When cubic LiAg₇ (Fm-3m, #225) (+0.8% uniaxial strain parallel to [110]) is calculated with GFN1-xTB (tight binding), the volume is 18 Å³ per atom.